Computed values

r²SCAN+rVV10 run on Np2BiK3Se6 (space group C2/m, no. 12) finished: m*_DOS (electrons) = 5.2 m₀, 300 K effective density of conduction-band states NC = 2.9e+20 cm^-3, E(next same-spin CB) − E(lowest CB) = 0.00 eV, hole eff. mass = 11 m₀, DOS effective mass m*_DOS (holes) = 13 m₀, effective valence band density of states (300 K) = 1.2e+21 cm^-3